Relaxed structures from a DFT study of one impact of a neutral 50 eV Ar atom on α-quartz SiO2(0001) with 9.7 geminal silanols per nm², after 6.3 exchanges per nm² of OH for F; incident along the normal, on a line that passes 0.42 Å from F at the top and 1.70 Å from H 0.1 Å below the top

They can include metastable forms, forms that only their symmetry keeps from distorting, and reference structures, such as a clean host or a free molecule. Many lattices were held, and may come from another functional. Learned potentials proposed many of the starting structures, and made any amorphous part.

A slab after an impact (9 F, 19 H, 75 O and 35 Si atoms), relaxed in r2SCAN with the first 49 atoms held:
138
Lattice="6.4392 11.153 0 -12.8783 0 0 0 0 23.5" pbc="T T F"
O -7.98 0.035 2
H 0.004 0.703 2.009
O 0.299 1.628 2
H -4.596 2.296 2.009
O -4.301 3.221 2
H -9.195 3.89 2.009
O -8.9 4.815 2
H -0.916 5.483 2.009
O -0.621 6.408 2
H -5.515 7.076 2.009
O -5.221 8.001 2
H 2.764 8.669 2.009
O 3.058 9.595 2
H -1.836 10.263 2.009
H -6.244 0.006 2.192
H -10.844 1.599 2.192
H -2.565 3.192 2.192
H -7.164 4.786 2.192
H 1.115 6.379 2.192
H -3.485 7.972 2.192
H 4.794 9.565 2.192
O -5.337 0.274 2.441
O -9.937 1.867 2.441
O -1.658 3.46 2.441
O -6.257 5.053 2.441
O 2.022 6.647 2.441
O -2.578 8.24 2.441
O -7.177 9.833 2.441
Si -8.772 0.968 3.098
Si -0.493 2.562 3.098
Si -5.092 4.155 3.098
Si 3.187 5.748 3.098
Si -1.413 7.341 3.098
Si -6.012 8.935 3.098
Si 2.267 10.528 3.098
O -3.202 0.513 3.697
O -7.801 2.107 3.697
O 0.478 3.7 3.697
O -4.122 5.293 3.697
O -8.721 6.887 3.697
O -0.442 8.48 3.697
O -5.042 10.073 3.697
O -0.869 1.538 4.291
O -5.468 3.131 4.291
O -10.068 4.724 4.291
O -1.789 6.317 4.291
O -6.388 7.911 4.291
O 1.891 9.504 4.291
O -2.709 11.097 4.291
Si -2.135 0.733 4.893
Si -6.732 2.328 4.897
Si 1.545 3.918 4.895
Si -3.057 5.519 4.897
Si -7.652 7.103 4.892
Si 0.624 8.704 4.894
Si -3.97 10.29 4.892
O -6.248 0.906 5.483
O -10.843 2.509 5.511
O -2.574 4.106 5.504
O -7.175 5.683 5.489
O 1.114 7.289 5.496
O -3.489 8.87 5.484
O 4.785 10.471 5.503
O -2.838 1.572 6.084
O -7.389 3.162 6.125
O 0.841 4.761 6.086
O -3.741 6.362 6.103
O 4.547 7.936 6.105
O -0.071 9.538 6.098
O -4.627 11.12 6.117
Si -11.112 1.465 6.721
Si -2.86 3.06 6.706
Si -7.423 4.663 6.722
Si 0.824 6.252 6.702
Si -3.764 7.858 6.715
Si 4.497 9.432 6.709
Si -0.093 11.036 6.704
O -7.972 0.133 7.39
O 0.293 1.646 7.361
O -4.304 3.293 7.39
O -8.871 4.869 7.418
O -0.615 6.503 7.393
O -5.201 8.102 7.415
O 3.041 9.641 7.374
O -5.394 0.102 7.83
O -1.721 3.256 7.838
O -6.276 4.936 7.835
O 1.961 6.453 7.835
O -2.625 8.102 7.842
O -9.989 1.704 7.866
O -7.258 9.657 7.855
Si -8.692 1.013 8.543
Si -0.431 2.546 8.492
Si -5.001 4.218 8.523
Si 3.234 5.754 8.528
Si -1.332 7.42 8.517
Si -5.966 8.983 8.537
Si 2.336 10.57 8.5
O -3.069 0.543 9.008
O 0.601 3.676 8.999
O -7.689 2.123 9.147
O -3.925 5.297 9.072
O -8.658 6.911 9.093
O -0.309 8.544 9.071
O -4.998 10.133 9.133
O -9.142 0.067 9.776
O -0.849 1.659 9.781
O -5.466 3.363 9.801
O 2.777 4.861 9.801
O -1.747 6.54 9.808
O -6.408 8.055 9.794
O 1.929 9.686 9.798
Si -2.153 0.864 10.307
Si -6.613 2.36 10.34
Si 1.494 4.016 10.302
Si -2.943 5.588 10.324
Si -7.6 7.112 10.29
Si 0.695 8.791 10.311
Si -3.916 10.327 10.317
O -5.916 0.983 10.803
F -7.004 5.741 10.781
F -3.343 8.931 10.779
O 1.297 7.372 10.874
F -10.865 2.684 10.968
O -2.255 4.259 10.967
F 4.763 10.66 10.967
H -5.028 1.097 11.198
H -1.301 4.378 11.206
H 0.64 5.779 11.321
O -3.023 1.67 11.404
H -2.87 2.648 11.399
O 0.561 4.794 11.384
F -3.796 6.296 11.444
H 2.126 7.46 11.378
F -7.364 3.043 11.55
F -8.377 7.721 11.528
F -0.081 9.47 11.501
F -4.6 10.985 11.566
